{"formula": "2H-molybdenum ditelluride (0001)", "sg": "P6_3/mmc", "experiment": "ionisation energy = 4.9 eV ((0001) face, photoemission)", "xc": "r²SCAN+rVV10", "VBM depth below vacuum [eV]": 5.0}
{"formula": "NaErTi2O6 (sodium erbium titanium oxide)", "sg": "Pmn2_1", "case": "(010) facet", "xc": "DFT (r2SCAN)", "remark": "4f levels left out", "VBM depth below vacuum [eV]": 6.9}
{"formula": "MgGeAs2", "sg": "I-42d", "case": "(110) surface", "xc": "DFT (r2SCAN)", "VBM depth below vacuum [eV]": 5.4}
{"formula": "Bi2Sn3Se6 (bismuth tin selenide)", "sg": "R-3m", "case": "(0001) facet", "xc": "r²SCAN+rVV10", "VBM depth below vacuum [eV]": 5.4}
{"formula": "InSnSe3 (indium tin selenide)", "sg": "P-31m", "case": "(0001) facet", "xc": "r²SCAN+rVV10", "VBM depth below vacuum [eV]": 5.8}
{"formula": "Cs3PrO3", "sg": "C2/m", "case": "(021) surface", "xc": "DFT (r2SCAN)", "remark": "4f levels left out", "VBM depth below vacuum [eV]": 2.4}
{"formula": "scheelite-type potassium pertechnetate (001)", "xc": "DFT (r2SCAN)", "VBM depth below vacuum [eV]": 7.9}
{"formula": "MgZn4Te5 (magnesium zinc telluride)", "sg": "P3m1", "case": "(11-20) facet", "xc": "r²SCAN+rVV10", "VBM depth below vacuum [eV]": 5.6}